Calculations on Ni at the Σ9 (114)[1-10] symmetric tilt grain boundary in bcc Mo (most stable site, one solute atom per 0.84 nm²) with r²SCAN yield a d_min(Ni-Mo) at the Ni solute of 2.46 Å, a Bader charge on the Ni solute atom of -0.76 e and a V_Voronoi of the Ni solute of 13.9 Å^3.